Computed values

According to r2SCAN meta-GGA, CoSc2Si (Fm-3m) has a ΔE_f of -0.54 eV atom⁻¹.
According to r2SCAN+rVV10, K4Te3 (R-3m) has a ΔE_f of -1.07 eV atom⁻¹.
At the r2SCAN meta-GGA level, Li2Ge2O5 (P4/nmm) shows a ΔE_f of -1.98 eV atom⁻¹.
According to r2SCAN+rVV10, ReAlGe (P4/nmm) has a ΔE_f of -0.24 eV atom⁻¹.
According to r2SCAN meta-GGA, AlBa4Si3 (Amm2) has a ΔE_f of -0.47 eV atom⁻¹.
At the r2SCAN meta-GGA level, SnY2Si2 (P4/mbm) shows a ΔE_f of -0.70 eV atom⁻¹.
According to r2SCAN meta-GGA, ZnCuSrH (P4/nmm) has a ΔE_f of -0.24 eV atom⁻¹.
According to r2SCAN+rVV10, Hf3N4 (R-3m) has a ΔE_f of -1.87 eV atom⁻¹.
At the r2SCAN meta-GGA level, Mn3GaH (P4mm) shows a ΔE_f of -0.17 eV atom⁻¹.
At the r2SCAN meta-GGA level, Ca4BiO10B3 (Cm) shows a ΔE_f of -2.86 eV atom⁻¹.
According to r2SCAN meta-GGA, RaB2C2 (I4/mcm) has a ΔE_f of -0.19 eV atom⁻¹.
At the r2SCAN+rVV10 level, AlZnLa (Imma) shows a ΔE_f of -0.46 eV atom⁻¹.
At the r2SCAN meta-GGA level, Ba2PdHg (Amm2) shows a ΔE_f of -0.56 eV atom⁻¹.
At the r2SCAN meta-GGA level, In2Se3 (C2/m) shows a ΔE_f of -0.66 eV atom⁻¹. Experiment gives In2Se3 (SOL-A) a formation enthalpy of -78 kcal/mol (298 K).
According to r2SCAN meta-GGA, OsY4Br4 (C2/c) has a ΔE_f of -1.48 eV atom⁻¹.
According to r2SCAN meta-GGA, Sr2PbO6S (Cmc21) has a ΔE_f of -2.25 eV atom⁻¹.